Simulation summary

Compound	Symmetry	Theory	Remark	Result
Ba3FeOsO7	Cm	r2SCAN+U	the magnetic order is undecided	site magnetic moment (max.) 3.58 μB; net magnetization 0.11 T; energy gain of the FM state over the most stable alternative spin configuration -136 meV per magnetic atom
GaOs2O6	P21/c	r2SCAN	the magnetic order is undecided	site magnetic moment (max.) 0.39 μB; net magnetization 0.00 T; absolute value of the spin polarization at EF 0.0 %; energy gain of the FM state over the most stable alternative spin configuration -3.3 meV per magnetic atom
Fe(OH)Cl	P-3m1	r2SCAN+rVV10	-	site magnetic moment (max.) 3.47 μB; net magnetization 0.00 T; energy gain of the FM state over the most stable alternative spin configuration 0.0 meV per magnetic atom
TlV2O5	Pmmn	r2SCAN	-	site magnetic moment (max.) 0.37 μB; net magnetization 0.00 T; energy gain of the FM state over the most stable alternative spin configuration -6 meV per magnetic atom
Cs2AgEuCl6	Fm-3m	r2SCAN	-	site magnetic moment (max.) 6.27 μB; net magnetization 0.22 T; energy gain of the FM state over the most stable alternative spin configuration 3 meV per magnetic atom
NbVO3(OH)	P1	r2SCAN+rVV10	-	site magnetic moment (max.) 1.93 μB; net magnetization 0.00 T; energy gain of the FM state over the most stable alternative spin configuration -7 meV per magnetic atom
MnVOF4	Cc	PBE	-	site magnetic moment (max.) 3.99 μB; net magnetization 0.00 T; energy gain of the FM state over the most stable alternative spin configuration -7.9 meV per magnetic atom
Na2CoSi4O10	P-1	r2SCAN+U	the magnetic order is undecided	site magnetic moment (max.) 2.59 μB; net magnetization 0.16 T; energy gain of the FM state over the most stable alternative spin configuration 0.0 meV per magnetic atom